Computed values

CHGNet 0.3.0 (machine-learned potential) run on CoGe2 [Cmce], +1.8% [001]/[100] shear strain (remark: without LO-TO splitting) finished: highest phonon wavenumber at q = 0 (without LO–TO splitting) = 170 cm-1
PET-OMAD-S (machine-learned potential) run on Ag5In [P-62m] (remark: without LO-TO splitting) finished: highest phonon wavenumber at q = 0 (without LO–TO splitting) = 168 cm-1
GFN1-xTB (tight binding) run on In6As5N [P31m], +1% biaxial strain in (10-10), no Poisson relaxation (remark: without LO-TO splitting) finished: highest phonon wavenumber at q = 0 (without LO–TO splitting) = 386 cm-1
r²SCAN run on GaAlZn2Ag2Te6 [P1] (remark: without LO-TO splitting) finished: highest phonon wavenumber at q = 0 (without LO–TO splitting) = 324 cm-1